Compound	Space group	Functional	Result
Rb2Ba2FeNb3O12	R3m	r²SCAN+U	density 6.00 g/cm³; energy above competing phases 34 meV/atom
ordered Na0.5Li0.5Cl	P3m1	r2SCAN	bulk modulus 24 GPa